Calculated properties

When the (100) surface of BaAu2Sn2 [P4/nmm] (ending in BaAu2Sn2 over BaAu2Sn2) is calculated with r²SCAN, the mean tensile surface stress (τ11 + τ22)/2 is 1.5 N/m. We ran r²SCAN on a (101) slab of U2O2Te [I4/mmm] (terminated by a half-occupied layer of Te, with O beneath) and found that its mean tensile surface stress (τ11 + τ22)/2 is 0.7 N/m. When the (010) surface of Co5Si [Pmmn] (ending in half a plane of CoSi over 2 Co) is calculated with r²SCAN, the mean tensile surface stress (τ11 + τ22)/2 is 2.6 N/m. We ran r²SCAN on the (010) surface of GaSbO4 [Cmmm] (ending in O over GaSbO2) and found that its mean tensile surface stress (τ11 + τ22)/2 is 2.0 N/m. When the (012) surface of NiCu [Pmmn] (ending in NiCu over NiCu) is calculated with r²SCAN, the mean tensile surface stress (τ11 + τ22)/2 is 2.0 N/m. We ran r²SCAN on a (001) slab of Zr4GeSi [P4/mcc] (terminated by a half-occupied layer of GeSi, with 4 Zr beneath) and found that its mean tensile surface stress (τ11 + τ22)/2 is 1.5 N/m. When a (001) slab of SrGeS3 [C2/m] (SrS3-terminated, with 2 Ge beneath) is calculated with r2SCAN+rVV10, the mean tensile surface stress (τ11 + τ22)/2 is 0.4 N/m. We ran r2SCAN+rVV10 on the (001) surface of Tb6IrBr10 [P-1] (ending in Br over Br and Br) and found that its mean tensile surface stress (τ11 + τ22)/2 is 0.1 N/m. We ran r²SCAN on a (110) slab of silicon-I (Si-terminated, with Si beneath) and found that its mean tensile surface stress (τ11 + τ22)/2 is 0.2 N/m. We ran r²SCAN on the (110) surface of CsCl-type MgRh [Pm-3m] (ending in MgRh over MgRh) and found that its mean tensile surface stress (τ11 + τ22)/2 is 1.4 N/m. When a (100) slab of B32 lithium aluminide (LiAl-terminated, with LiAl beneath) is calculated with r²SCAN, the mean tensile surface stress (τ11 + τ22)/2 is 1.7 N/m. When a (110) slab of zinc-blende magnesium selenide [F-43m] (MgSe-terminated, with MgSe beneath) is calculated with r2SCAN+rVV10, the mean tensile surface stress (τ11 + τ22)/2 is 0.1 N/m. We ran r²SCAN on a (100) slab of Gd3CoNi [C2/m] (Ni-terminated, with Gd beneath) and found that its mean tensile surface stress (τ11 + τ22)/2 is 0.5 N/m. When the (132) surface of Cu2IrO5 [C2/c] (ending in Cu0.5O (out of Cu2IrO5) over Cu1.5IrO4 (out of Cu2IrO5) and Cu2IrO5) is calculated with r²SCAN, the mean tensile surface stress (τ11 + τ22)/2 is 0.1 N/m. We ran r2SCAN+rVV10 on a (100) slab of anti-Th3P4-type Tb4Bi3 (terminated by a half-occupied layer of Bi, with 2 Tb beneath) and found that its mean tensile surface stress (τ11 + τ22)/2 is 0.5 N/m. We ran r²SCAN on the (0001) surface of ZrMn6Sn6 [P6/mmm] (ending in half a plane of Sn over Sn) and found that its mean tensile surface stress (τ11 + τ22)/2 is 1.1 N/m. We ran r²SCAN on a (110) slab of HoCu4Cd [F-43m] (terminated by a half-occupied layer of Cu, with HoCu2Cd beneath) and found that its mean tensile surface stress (τ11 + τ22)/2 is 1.3 N/m. When a (011) slab of silver dicyanamide [Pnma] (CN2-terminated, with AgC beneath) is calculated with r2SCAN+rVV10, the mean tensile surface stress (τ11 + τ22)/2 is 0.1 N/m. When a (10-110) slab of TlErS2 [R-3m] (S-terminated, with TlEr beneath) is calculated with r2SCAN+rVV10 (remark: 4f levels left out), the mean tensile surface stress (τ11 + τ22)/2 is 0.3 N/m. When a (10-11) slab of Ca5Sb3 [P6_3/mcm] (terminated by a half-occupied layer of Ca, with Sb beneath) is calculated with r2SCAN+rVV10, the mean tensile surface stress (τ11 + τ22)/2 is 0.1 N/m. When a (110) slab of pyrite iridium oxide (O-terminated, with Ir2O2 beneath) is calculated with r²SCAN, the mean tensile surface stress (τ11 + τ22)/2 is 0.3 N/m. When a (10-11) slab of rhombohedral molybdenum diboride (B-terminated, with B and Mo beneath) is calculated with r²SCAN, the mean tensile surface stress (τ11 + τ22)/2 is 2.3 N/m. We ran r2SCAN+rVV10 on a (10-11) slab of In3Te4 [R-3m] (terminated by a half-occupied layer of In, with Te, Te, In and In beneath) and found that its mean tensile surface stress (τ11 + τ22)/2 is 0.4 N/m. When a (110) slab of MgNi2Sn [Fm-3m] (MgNi2Sn-terminated, with MgNi2Sn beneath) is calculated with r²SCAN, the mean tensile surface stress (τ11 + τ22)/2 is 2.3 N/m.